| Crystal | Case | Method | Remark | K_VRH [GPa] | VRH shear modulus [GPa] |
|---|---|---|---|---|---|
| polar orthorhombic (Pca21) Hf0.5Zr0.5O2 with Ge on 3.12% of the cation sites | stress-free, one quasi-random Zr16Hf15GeO64 cell | DFT (PBEsol) | not checked against measurements | 206 | 103 |
| polar orthorhombic (Pca21) HfO2 with Ce on 18.8% of the cation sites | stress-free, one quasi-random Hf26Ce6O64 cell | r2SCAN meta-GGA | not checked against measurements | 211 | 99 |
| Ge-doped monoclinic ZrO2 (P21/c) with 25% of cation sites substituted | stress-free, one quasi-random Zr24Ge8O64 cell | r2SCAN+rVV10 | not checked against measurements; the monoclinic phase is strongly distorted | 167 | 62 |
| polar orthorhombic (Pca21) ZrO2 with Ge on 3.12% of the cation sites | stress-free, one quasi-random Zr31GeO64 cell | r2SCAN+rVV10 | not checked against measurements | 202 | 103 |
| cation-codoped polar orthorhombic HfO2 containing Ca (6.25% of cation sites) and Mo (6.25% of cation sites) | stress-free, one quasi-random Hf28Ca2Mo2O64 cell | r2SCAN meta-GGA | not checked against measurements | 186 | 103 |
| cation-codoped polar orthorhombic ZrO2 containing Zn (3.12% of cation sites) and W (3.12% of cation sites) | stress-free, one quasi-random Zr30ZnWO64 cell | DFT-LDA | not checked against measurements | 214 | 103 |
| t-phase ZrO2 (P42/nmc) with 12.5% Cr (cation-site basis) and 3.12% compensating O vacancies (O-site basis) | stress-free, one quasi-random Zr28Cr4O62 cell | r2SCAN+rVV10 | not checked against measurements; the tetragonal cell is distorted, and is tetragonal only on average | 203 | 86 |
| m-ZrO2 (space group P21/c) with substitutional Al at 6.25% and Ga at 6.25% of cation sites plus charge-compensating vacancies at 3.12% of O sites | stress-free, one quasi-random Zr28Al2Ga2O62 cell | r2SCAN+rVV10 | not checked against measurements | 198 | 86 |
| polar orthorhombic (Pca21) Hf0.5Zr0.5O2 with Yb on 6.25% of the cation sites and compensating vacancies on 1.56% of the O sites | stress-free, one quasi-random Hf15Zr15Yb2O63 cell | DFT-LDA | not checked against measurements | 227 | 106 |
| monoclinic (P21/c) ZrO2 with Y on 6.25% of the cation sites, compensating vacancies on 1.56% of the O sites and uncompensated vacancies on 1.56% of the O sites | stress-free, one quasi-random Zr30Y2O62 cell | r2SCAN+rVV10 | not checked against measurements | 173 | 84 |
| Gd-substituted polar orthorhombic ZrO2 with Gd on 18.8% of cation sites and 4.69% of the O sites vacant to compensate it | stress-free, one quasi-random Zr26Gd6O61 cell | HSE06 hybrid DFT | not checked against measurements; the polar phase is strongly distorted; a more distorted form of the stress-free polar phase is lower | 186 | 80 |
| tetragonal (P42/nmc) HfO2 with In on 6.25% of the cation sites and Ta on 6.25% of the cation sites | stress-free, one quasi-random Hf28In2Ta2O64 cell | r2SCAN+rVV10 | not checked against measurements; the tetragonal cell is distorted, and is tetragonal only on average | 201 | 43 |